DFT results

monoclinic BaPd$_2$Sb$_2$ in C2/m (pressurized to 3 GPa) was studied in r²SCAN, where its density of states within about 0.2 eV of the Fermi level equals 0.392 states/eV per atom.